Simulation summary

## C3 Si1 V4 (P63/mmc), in the Nb4C3Si lattice
r²SCAN results
calculated band gap: 0.00 eV

## cadmium cobalt oxide (CdCo2O3) (C2/m), (001) plane strained biaxially by +1%
PBE results
lattice constant a: 5.601 Å
lattice constant b: 3.167 Å
lattice constant c: 7.309 Å
density: 7.131 g/cm³
mean distance to the nearest neighbour: 2.126 Å
shortest distance from Cd to its first shell of neighbours: 2.367 Å

## indium gallium arsenide (InGaAs2) (P3m1), (0001) biaxial strain, ε∥ = -1.5%, ε⊥ = 0
revTPSS results
energy relative to the unstrained cell: 5.642 meV/atom
mean in-plane stress, positive in tension: -2.234 GPa

## SnGe4Se3Te2 (R3m)
PET-OMAD-S (machine-learned potential) results
formation energy: -0.21 eV/atom

## tungsten molybdenum sulfide (W2MoS6), two-dimensional structure, uniaxial strain εxx = +4.8%, x ∥ shortest lattice vector
PBE results
electron affinity: 4.23 eV

## TiTaAl2 intermetallic (Pmmm)
PET-OMat-S (machine-learned potential) results
remark: without LO-TO splitting
highest zone-center phonon frequency: 310 cm-1

## Cd2SSe (P3m1)
r²SCAN results
volume: 27.2 Å³/atom

## Hf1 N8 Si5 (F-43m)
PBEsol results
formation energy: -1.13 eV/atom

## wurtzite ZnS, (0001) plane strained biaxially by -0.8%
Stillinger-Weber (force field) results
energy relative to the unstrained cell: 0.893 meV/atom
mean in-plane stress, positive in tension: -0.948 GPa

## Al5 Co2 Ir1 Mn1 Pt1 (Pm)
PET-OMat-S (machine-learned potential) results
shear modulus (Hill average): 83.49 GPa
Young's modulus (Hill average): 215.9 GPa
Poisson's ratio (Hill average): 0.293
longitudinal speed of sound in a polycrystal: 5.622 km/s
transverse speed of sound in a polycrystal: 3.044 km/s
elastic Debye temperature: 432.2 K

## B5 P6 Sb1 (Cm)
PBE+D3(BJ) results
density of states within about 0.4 eV of the Fermi level: 0.155 states/eV per atom

## Pd3Nb2Se8 (Pbam), at 3 GPa
PBEsol results
calculated smallest direct gap: 0.397 eV

## mercury cadmium telluride (HgCdTe2) (P-4m2), in the HgZnTe2 lattice
PBE results
remark: doubtful: the gap is so narrow that the bands may be crossed or inverted
calculated band gap: 0.06 eV

## LuIn3 intermetallic (Pm-3m)
WC results
remark: doubtful
density of states within about 0.2 eV of the Fermi level: 0.412 states/eV per atom
mean Fermi velocity: 8.057 10⁵ m/s

## CoCu2Ni intermetallic (P3m1)
r²SCAN results
net magnetic moment: 0.62 μB/atom

## Ru2NbCN2 (Pm)
PBEsol results
density of states within about 0.2 eV of the Fermi level: 0.697 states/eV per atom